First-principles data

Q: What does DFT-PBEsol give for orthorhombic Al2ZrZn3Ir6 in Immm ((100)-plane biaxial strain: +1.5%, cell clamped out of plane)?
A: The DOS within ~0.4 eV of EF is 0.254 states/eV per atom, the ΔE vs. the undeformed cell is 10.40 meV per atom and the average in-plane stress (σxx + σyy)/2 (tensile > 0) is 7.570 GPa.

Task: estimate the hybrid DFT (HSE06) result for monoclinic ordered In0.5Ga0.5AlBSb3 in Cm.
Answer: DOS within ~0.4 eV of EF 0.042 states/eV per atom and ΔH_mix relative to InAlBSb3 (P3m1) and GaAlBSb3 (P3m1) 4.372 meV per atom

Task: estimate the r2SCAN+SOC result for Ba2Sr2ZnCd in Amm2.
Answer: DOS within ~0.4 eV of EF 0.896 states/eV per atom and ΔH_mix relative to Ba4ZnCd (Cmmm) and Sr4ZnCd (Cmmm) 2.566 meV per atom

Task: estimate the HISS result for tetragonal InZnHf2 in P4/mmm.
Answer: DOS within ~0.4 eV of EF 0.608 states/eV per atom

Task: estimate the DFT (r2SCAN) result for rhombohedral Ga7P3N2Sb2 in R3m.
Answer: DOS within ~0.4 eV of EF 0.081 states/eV per atom

Task: estimate the HISS result for LaLuScAg3 in I4/mmm.
Answer: DOS within ~0.4 eV of EF 0.649 states/eV per atom

Task: estimate the OFR2 result for HfZr3Au8 in Immm.
Answer: DOS within ~0.4 eV of EF 0.498 states/eV per atom

Q: What does rev-vdW-DF2 give for Pb3CdSn2Te6 in Amm2?
A: The DOS within ~0.4 eV of EF is 0.178 states/eV per atom.

Q: What does hybrid DFT (HSE06) give for Sc2NbSiO7 in Cm (on the lattice of Sc2NbVO7) (remark: doubtful: a missing or small moment may come from starting with too little spin, or none)?
A: The DOS within ~0.4 eV of EF is 0.214 states/eV per atom.

Q: What does HISS give for cubic Al8PtNi3 in Pm-3m?
A: The DOS within ~0.4 eV of EF is 0.328 states/eV per atom and the ΔH_mix relative to PtAl2 (Fm-3m) and NiAl2 (Fm-3m) is 4.417 meV per atom.

Q: What does WC give for monoclinic ordered Cd0.75Hg0.25SnS in Cm (remark: doubtful: the cells may differ in a second way, such as a distortion that only some of them made, so their differences needn't come from the stated change)?
A: The DOS within ~0.4 eV of EF is 0.228 states/eV per atom.

Task: estimate the r2SCAN+SOC result for NbMoV4 in I-4m2.
Answer: DOS within ~0.4 eV of EF 0.771 states/eV per atom and ΔH_mix relative to NbV2 (Fd-3m) and MoV2 (Fd-3m) -32.20 meV per atom

Task: estimate the WC result for Cd3Au3Ag2 in C2/m.
Answer: DOS within ~0.4 eV of EF 0.283 states/eV per atom

Task: estimate the DFT (LDA) result for tetragonal ordered Zr4Al0.5In0.5 in P4/m.
Answer: DOS within ~0.4 eV of EF 1.109 states/eV per atom

Q: What does DFT (r2SCAN) give for ZnAu in P-3m1 (3 + 3 superlattice)?
A: The DOS within ~0.4 eV of EF is 0.289 states/eV per atom, the ħω_p (directional average) is 7.961 eV, the intraband plasma energy for polarisation parallel to the basal plane is 8.612 eV, the c-axis Drude plasma frequency is 6.466 eV, the orientationally averaged ρλ figure of merit is 9.436 10⁻¹⁶ Ω m² and the in-plane ρλ product is 7.949 10⁻¹⁶ Ω m².

Q: What does DFT-PBEsol give for rhombohedral NiCo3AgNb in R3m?
A: The DOS within ~0.4 eV of EF is 1.112 states/eV per atom, the spin polarization near the Fermi level is -39.93 %, the arithmetic mean of the Voigt and Reuss shear moduli is 103.1 GPa, the isotropic Young's modulus in the Voigt–Reuss–Hill (VRH) scheme is 267.4 GPa, the highest phonon frequency at q = 0 for the cell used in the calculation is 394.8 cm-1 and the highest spin magnetic moment among all atomic sites is 0.872 μ_B.

Q: What does sX-LDA give for CsCl-type FeSi?
A: The DOS within ~0.4 eV of EF is 0.076 states/eV per atom.

Q: What does DFT (r2SCAN) give for monoclinic PtPdSr2Sb2 in Pc (fixed Sr2PdPtAs2 cell)?
A: The DOS within ~0.4 eV of EF is 0.372 states/eV per atom.

Q: What does TM give for orthorhombic ZrCo2Si2 in Fmmm?
A: The DOS within ~0.4 eV of EF is 0.522 states/eV per atom.

Task: estimate the rVV10+U result for Ba3CaMg2 in P4/mmm.
Answer: DOS within ~0.4 eV of EF 1.161 states/eV per atom

Q: What does hybrid DFT (HSE06) give for monoclinic Ti2ZrC in C2/m?
A: The DOS within ~0.4 eV of EF is 0.604 states/eV per atom and the highest phonon frequency at q = 0 for the cell used in the calculation is 629.5 cm-1.

Q: What does vdW-DF3-opt2 give for monoclinic Bi5Ba in C2/m?
A: The DOS within ~0.4 eV of EF is 0.548 states/eV per atom.

Task: estimate the HSE06+D3(BJ) result for hexagonal ordered VSe1.5Te0.5 in P-6m2.
Answer: DOS within ~0.4 eV of EF 0.143 states/eV per atom, spin polarization near the Fermi level 0.28 % and highest spin magnetic moment among all atomic sites 1.304 μ_B

Q: What does hybrid DFT (HSE06) give for rhombohedral Al3Sc in R-3m (fixed YAl3 cell)?
A: The DOS within ~0.4 eV of EF is 0.329 states/eV per atom.